DFT results

formula, system, theory, remark, result
near-interface H interstitial in SiO2/Ge(001), "0.4 Å inside a-SiO2 from interface 2, O coordination number 1 (q = +1) and 1 (q = -1)", HSE06 hybrid DFT, "one site in one model; a metastable level; includes a wider rearrangement of the stack; its rebonding leaves an atom further out short of a bond; the H stays a proton, with its electrons on the stack's own atoms; its depth differs with its charge; this method missed its lab check; includes rebonding", E − Ev of Ge for the vertical 0 → -1 transition 0.73 eV; E_relax after vertical transition (0 → -1) 0.65 eV; ΔQ between the relaxed geometries of charge states 0 and -1 16.4 amu^½ Å
a Si vacancy near the interface of pseudomorphic Ge on Si(001), "7.5 Å into the Si from interface 1, at a site bonded to 4 Si", HSE06 hybrid DFT, one site in one model; one charge is only metastable; this method missed its lab check, E − Ev of Ge for the vertical 0 → -1 transition 0.00 eV; E_relax after vertical transition (0 → -1) 0.22 eV; E − Ev of Ge for the vertical -1 → 0 transition -0.37 eV; E_relax after vertical transition (-1 → 0) 0.15 eV; ΔQ between the relaxed geometries of charge states 0 and -1 3.6 amu^½ Å